First-principles data

With LC-ωPBE-D3(BJ)/SMD//B3LYP-D4, we obtain for the aqueous oxidation of the Si-H bond of an edge Si(OH)-H group on an H-capped ten-atom silicon cage modelling the Si(100) face, by H2O2 with NH3 (3 more explicit waters, c(etchant) = 1 mol/L, etchant preassembled, oxidation in multiple steps) (remark: this method missed its lab check) an overall free-energy barrier ΔG‡ (25 °C, largest climb from the reactants or any earlier minimum) of 106.0 kJ/mol and a log10 of the Eyring rate constant per bond (s⁻¹) at 25 °C and 1 M preassociated etchant of -5.8. Calculations on H diffusion along the Ir(111)/N-terminated TiN(111) coincidence interface (16:13 coincidence cell, rotation angle 13.9°, TiN strained by 0.8% and 0.8%) with r2SCAN (remark: this method missed its lab check; an idealized interface) yield an energy of substitutional H above the most favourable H configuration there of 0.39 eV and a relative stability of the H interstitial (energy above the lowest-energy H state there) of 0.00 eV. With rev-vdW-DF2 with spin-orbit coupling, we obtain for a bilayer of GaSe-type GaInS2 (S-Ga-In-S from the bottom) on GaSe-type GaInS2 (S-In-Ga-S from the bottom) in AbbA BccB stacking (stacking written from the bottom layer up, anion sites capitalized) (remark: not checked against measurements) an energy of the top of the valence band measured from the vacuum level on the upper side, at 0.17 of the distance from Γ to K of -6.438 eV, a VBM weight on layer 1 from the bottom of 50 %, a VBM weight on layer 2 from the bottom of 50 %, a zone-center conduction-band minimum (CBM) measured from the upper-surface vacuum level of -5.010 eV, a CBM weight on layer 1 from the bottom of 48 % and a CBM weight on layer 2 from the bottom of 52 %. Calculations on a Si atom (bonded to 3 O at 1.61 to 1.63 Å and 1 Si at 2.32 Å; bonded to the added O; 1.3 Å into the amorphous SiO2 from the interface) at a Si dangling bond (backed by two O and one Si) with added OH (charge 0; 1.6 Å into the amorphous SiO2 from the interface) in a stack of Si(110)–SiO2 interface with PBEsol ΔSCF on HSE06 geometries (remark: atoms' shifts narrowly missed their lab check; one small model of the interface; the frozen core made Si's shifts 12% too large in test molecules) yield a Si 2p core-level shift (CLS) referenced to the same atom in the defect-free cell of 0.37 eV, an initial-state contribution to the Si 2p core-level shift relative to the same atom without the defect of 0.23 eV and a final-state contribution to the Si 2p core-level shift relative to the same atom without the defect of 0.14 eV. Calculations on a Mo-for-Zr substitution in monoclinic ZrO2 (charge +1, spin 1/2, about C1 symmetry, nucleus: O with 1 Mo at 2.03 Å and 3 Zr at 2.20 to 2.33 Å, 2.03 Å from the atom with the most spin) with PBEsol on HSE06 geometries yield an isotropic ¹⁷O HFCC of 1.33 MHz, an anisotropic ¹⁷O hyperfine coupling constant b (A∥ = a + 2b) of -3.44 MHz, a CQ(¹⁷O) of -2.39 MHz and a spin-up minus spin-down electron count in the atom's Voronoi cell of 0.021 electrons. Calculations on an O atom (bonded to C, and to Al of the surface) of intact adsorbed acetic acid on AlN(0001) surface with three F atoms per four surface Al atoms (adsorbed at an areal density of 1.00/nm²) with PBEsol ΔSCF on r2SCAN+rVV10 geometries (remark: not checked against measurements; the slab has an unscreened polarization field; a bond of the surface opens) yield an O 1s binding energy minus that of O bonded to C in gaseous AcOH of 1.77 eV. With r2SCAN, we obtain for an In atom (bonded to 4 O and 1 H; to 5 O without the defect; 2.26 Å from the defect) at an O vacancy holding one H (charge +1; as H on metal; the missing O was bonded to 2 In and 1 Ga; nearest metals Ga at 1.9 Å, In at 2.3 Å, In at 2.3 Å, Zn at 3.0 Å and In at 3.7 Å) in In-Ga-Zn oxide (amorphous, 1:2:1 metal atomic ratio) (remark: not checked against measurements; a learned potential made the glass; without the cell's charged background, about 0.2 eV higher per unit of positive charge; with the core hole its sign may differ) an initial-state In 1s binding energy relative to the average for indium in the defect-free film of 0.63 eV and a change in the atom's initial-state In 1s binding energy on introducing the defect of 0.56 eV. Calculations on the gas-phase reaction of the precursor Rh(C2H4)2(acac) with the co-reactant SiH2Cl2, giving RhH(SiHCl2)(C2H4)2(acac) by oxidative addition (acac: acetylacetonate) with PW6B95-D3(BJ)//ωB97X-D3(BJ) (remark: the same calculation in ωB97M-V missed its lab check on activation energies) yield a H(TS) − H(separated reactants) at 298 K on the singlet (S = 0) surface of 8.7 kJ/mol. Calculations on the step NH3* → NH2* + H* on hfac-precovered Ru(0001) (1.3 hfac/nm²) (1.59 nm² cell, hfac: hexafluoroacetylacetonate) with harmonic transition-state theory on RPBE//rev-vdW-DF2 (remark: any barrier to entering the layer is left out) yield a log10 of the reactive sticking probability at 300 °C, assuming no blocking by the layer of -7.4. With r2SCAN+rVV10, we obtain for SiH(NMe2)3 adsorbed on 4H-SiC(0001), with one H on each top Si atom (coverage 1.02 per nm², intact) a Bader charge on the adsorbate (net, positive for electron loss) of -0.01 e and a vacuum level shift ΔE_vac due to adsorption of -0.31 eV. Calculations on In adatom at a close-packed Mo(110) step with transition-state theory on RPBE with r2SCAN+rVV10's prefactor (remark: the same calculation in r2SCAN+rVV10 missed its lab check on barriers) yield a Γ_hop per path on the terrace at 25 °C of 1.2e+09 s⁻¹, a Γ_hop per path on the terrace at 100 °C of 5.4e+09 s⁻¹, a Γ_hop per path on the terrace at 250 °C of 2.9e+10 s⁻¹ and a Γ_hop per path on the terrace at 400 °C of 7.3e+10 s⁻¹. With r2SCAN ΔSCF on HSE06+D3(BJ) geometries, we obtain for an O atom (bonded to 3 Si at 1.76 to 1.78 Å; 5.0 Å from the defect's centre; 5.9 Å into the amorphous SiO2 from the interface) at an O vacancy (charge +2; 2.7 Å into the amorphous SiO2 from the interface) in a stack of a-SiO2-coated MoS2 monolayer (remark: atoms' shifts narrowly missed their lab check; one small model of the interface; atoms move off their sites; not converged with the cell's size) an O 1s core-level shift (CLS) referenced to the same atom in the defect-free cell of 3.41 eV. Calculations on an O atom (of a hydroxyl; neighbours In at 2.11 Å (which has 6 O), In at 2.24 Å (6 O), In at 2.40 Å (5 O); H at 1.022 Å; 1.02 Å from the defect) at interstitial H (charge -1; as a hydroxyl; nearest metals In at 2.4 Å, In at 2.5 Å, In at 2.7 Å, In at 2.9 Å and In at 2.9 Å) in amorphous In2O3 with LAK ΔSCF on r2SCAN geometries (remark: a learned potential made the glass; it may ionize in a larger cell; metals trap two of the electrons, and in HSE06 such forms are almost never as stable as charge +1; includes a lasting rearrangement of the glass; without the cell's charged background, about 0.2 eV higher per unit of positive charge) yield a ΔBE(O 1s) relative to the O mean in the defect-free film of 1.20 eV. With DD-r2SCAN, we obtain for the B-Ga pair (B_Si–Ga_Si) in low quartz (SiO2) (charge-state-specific ground-state geometry) (remark: not checked against measurements) a relaxation volume in charge state -1 with the Fermi level at the valence band maximum of -2.4 Å³ and an Ω_rel for q = -1 with EF at the conduction-band minimum of -23.0 Å³. With PBEsol on HSE06 geometries, we obtain for Si on Ga's site next to a vacancy of Ga in zinc-blende GaAs [F-43m] (charge 0, spin 1, about C1 symmetry, nucleus: As with 3 Ga at 2.43 to 2.46 Å, 3.66 Å from the atom with the most spin) (remark: the ground state is unsure) a spin-up minus spin-down electron count in the atom's Voronoi cell of 0.058 electrons. Calculations on the Be-S pair (Be_Ga–S_N) in wurtzite GaN [#186] (charge 0, atom: S with 1 Be at 2.14 Å and 3 Ga at 2.24 to 2.25 Å, part of the defect) with r2SCAN ΔSCF (remark: such values missed their lab check, which had only other elements) yield a S 2p XPS chemical shift vs. S on the N site (q = +1) of -0.74 eV, a S 2p BE shift due to initial-state effects, relative to the S-on-N defect at q = +1 of -0.79 eV and a S 2p XPS shift due to final-state effects (referenced to sulfur substituting for nitrogen in the +1 charge state) of 0.05 eV.